Computed values

Within DD-RSH-CAM, Cu in an interstitial position (Cu_i) in rutile magnesium fluoride (P4_2/mnm) (remark: a lower state may be missing; this method missed its lab check on levels) is found to have a zero-phonon transition energy for hole capture by the q = +1 defect of 8.19 eV, a Franck–Condon shift for hole capture at charge +1 of 2.23 eV, a mean phonon energy ħω for hole capture at q = +1 of 60 meV, a lower bound on the Huang–Rhys factor S for hole capture in charge state +1 of 37.3, a classical barrier height E_b for nonradiative h⁺ capture at q = +1 of 3.99 eV and an emission maximum assuming radiative hole capture by a center of charge +1 of 5.96 eV.
Within DD-RSH-CAM, S at a substitutional site (S_C) in carbon (Fd-3m) is found to have a ZPL energy for electron capture by the +2 charge state of 2.82 eV, a Franck–Condon shift for electron capture at charge +2 of 0.39 eV, a mean phonon energy ħω for electron capture at q = +2 of 93 meV, a lower limit of the Huang-Rhys parameter for electron capture at q = +2 of 4.2, a classical electron capture barrier ΔE_b (initial charge +2) of 3.80 eV and a peak emission energy E_em for electron capture at charge +2 (if radiative) of 2.43 eV.
Within DD-RSH-CAM, Mo on In's site in zinc-blende InP (F-43m) is found to have a zero-phonon transition energy for hole capture by the q = 0 defect of 1.01 eV, a Franck–Condon shift for hole capture at charge 0 of 0.24 eV, a mean phonon energy ħω for hole capture at q = 0 of 29 meV, a lower bound on the Huang–Rhys factor S for hole capture in charge state 0 of 8.4, a classical barrier height E_b for nonradiative h⁺ capture at q = 0 of 0.62 eV and an emission maximum assuming radiative hole capture by a center of charge 0 of 0.77 eV.
Within DD-RSH-CAM, Sr incorporated on the Si sublattice (Sr_Si) in zinc-blende Ge0.5Si0.5 (remark: not converged with the cell's size; a charge may not be stable) is found to have a zero-phonon transition energy for hole capture by the q = -1 defect of 0.59 eV.
Within hybrid DFT (HSE06), Cu on Ga's site in wurtzite GaN (P63mc) (remark: this method missed its lab check on levels) is found to have a ZPL energy for electron capture by the 0 charge state of 2.18 eV, a Franck–Condon shift for electron capture at charge 0 of 0.42 eV, a mean phonon energy ħω for electron capture at q = 0 of 67 meV, a lower limit of the Huang-Rhys parameter for electron capture at q = 0 of 6.3, a classical electron capture barrier ΔE_b (initial charge 0) of 1.83 eV and a peak emission energy E_em for electron capture at charge 0 (if radiative) of 1.75 eV.
Within r2SCAN with HSE06 band edges + a polaron self-interaction correction, Sr incorporated on the Sn sublattice (Sr_Sn) in cassiterite (tin dioxide) is found to have a ZPL energy for electron capture by the -1 charge state of 1.31 eV, a Franck–Condon shift for electron capture at charge -1 of 1.05 eV, a mean phonon energy ħω for electron capture at q = -1 of 51 meV, a lower limit of the Huang-Rhys parameter for electron capture at q = -1 of 20.6 and a classical electron capture barrier ΔE_b (initial charge -1) of 0.02 eV.
La incorporated on the Al sublattice (La_Al) in aluminum arsenide was studied in DD-RSH-CAM, where its ZPL energy for electron capture by the +1 charge state equals 1.74 eV, its Franck–Condon shift for electron capture at charge +1 equals 0.42 eV, its mean phonon energy ħω for electron capture at q = +1 equals 23 meV, its classical electron capture barrier ΔE_b (initial charge +1) equals 1.02 eV, its peak emission energy E_em for electron capture at charge +1 (if radiative) equals 1.31 eV and its emission FWHM at 300 K for electron capture in charge state +1 equals 0.36 eV.
P incorporated on the C sublattice (P_C) in silicon carbodiimide nitride (Aea2) was studied in DD-RSH-CAM (remark: this method missed its lab check on levels), where its ZPL energy for electron capture by the 0 charge state equals 4.25 eV, its Franck–Condon shift for electron capture at charge 0 equals 0.95 eV, its mean phonon energy ħω for electron capture at q = 0 equals 101 meV, its lower limit of the Huang-Rhys parameter for electron capture at q = 0 equals 9.5, its classical electron capture barrier ΔE_b (initial charge 0) equals 2.85 eV and its peak emission energy E_em for electron capture at charge 0 (if radiative) equals 3.30 eV.
Within DD-RSH-CAM, interstitial Cu in YAG (Y3Al5O12) (Ia-3d) (remark: a lower state may be missing; this method missed its lab check on levels) is found to have a zero-phonon transition energy for hole capture by the q = +1 defect of 4.30 eV, a Franck–Condon shift for hole capture at charge +1 of 1.92 eV, a mean phonon energy ħω for hole capture at q = +1 of 56 meV, a classical barrier height E_b for nonradiative h⁺ capture at q = +1 of 0.73 eV, an emission maximum assuming radiative hole capture by a center of charge +1 of 2.37 eV and a luminescence band width at 300 K for capture of a hole by the defect with charge +1 of 0.86 eV.
Within r2SCAN with HSE06 band edges, Sb incorporated on the Si sublattice (Sb_Si) in alpha-silicon nitride (P31c) (6c Wyckoff site, 4 N neighbors, mean distance 1.74 Å) (remark: this method missed its lab check on levels) is found to have a ZPL energy for electron capture by the 0 charge state of 3.37 eV, a Franck–Condon shift for electron capture at charge 0 of 1.98 eV, a mean phonon energy ħω for electron capture at q = 0 of 59 meV, a classical electron capture barrier ΔE_b (initial charge 0) of 0.24 eV and an emission FWHM at 300 K for electron capture in charge state 0 of 0.89 eV.
Within DD-RSH-CAM, P in an interstitial position (P_i) in ordered In0.75Al0.25As (P-43m) (ordered alloy) (remark: a lower state may be missing; this method missed its lab check on levels) is found to have a zero-phonon transition energy for hole capture by the q = 0 defect of 0.87 eV and a Franck–Condon shift for hole capture at charge 0 of 0.76 eV.
Within DD-RSH-CAM, Ta incorporated on the Cd sublattice (Ta_Cd) in wurtzite cadmium selenide (P6_3mc) is found to have a zero-phonon transition energy for hole capture by the q = +1 defect of 1.21 eV, a Franck–Condon shift for hole capture at charge +1 of 0.37 eV, a mean phonon energy ħω for hole capture at q = +1 of 24 meV, a lower bound on the Huang–Rhys factor S for hole capture in charge state +1 of 15.0, a classical barrier height E_b for nonradiative h⁺ capture at q = +1 of 0.49 eV and an emission maximum assuming radiative hole capture by a center of charge +1 of 0.84 eV.